DFT results

Ag2Sb in C2/c by DFT-HSE06 → computed band gap 0.00 eV
Be2Zn3SSe4 in R3m by DFT-PBEsol → static permittivity 9.1
rhombohedral ScGeSbSe$_4$ in #160 by rVV10 → lowest optical phonon at the zone centre (negative if imaginary) 36.54 cm⁻¹
tetragonal Ti$_2$Co$_3$ in #139, in the unit cell of Fe$_2$Co$_3$ by DFT-PBEsol → net moment 0.19 μB per atom
hexagonal ZrAgAl in #187 by PET-OMAD-S (machine-learned potential) → bulk modulus 104 GPa
orthorhombic ordered Ga$_{2.5}$Al$_{0.5}$P$_2$Bi in #25 by N12 → computed band gap 0.00 eV
tetragonal FrAgHgS$_2$ in #119 by DFT-PBEsol (remark: doubtful: the gap is so narrow that the bands may be inverted) → hole mass (harmonic mean over directions) 0.266 m_e
orthorhombic KBa$_2$TaO$_5$ in #71 by r2SCAN+D3(BJ)-ATM (remark: doubtful) → hole mass (harmonic mean over directions) 5.559 m_e
Ba2Mg3CdGe4 in C222 by DFT-PBEsol → longitudinal speed of sound in a polycrystal 4.226 km/s, transverse speed of sound in a polycrystal 2.505 km/s, elastic Debye temperature 285.9 K
Ba2Y2AgAuSe2Te4 in Amm2 by DFT-PBEsol → computed band gap 0.61 eV
trigonal Al$_3$NAs$_2$ in #156 by DFT-r2SCAN → lowest optical phonon at the zone centre (negative if imaginary) 69.61 cm⁻¹
tetragonal TaRhZn$_2$ in #99 by vdW-DF2 → density of states within about 0.2 eV of the Fermi level 0.395 states/eV per atom, mean Fermi velocity 2.562 10⁵ m/s